otherwise H-terminated Si(110), band of the Si-Cl stretch of Cl bonded to Si (2 modes per cell) at the reacting site after the step SiH2Cl2(g) → SiH2Cl* + Cl* (at two bonded surface atoms (bare Si and bare Ge)), computational cell 1.3 nm² in area by r2SCAN+rVV10 (remark: not checked against measurements; the product may have lower forms) → infrared band strength per cell for out-of-plane polarisation 31 km/mol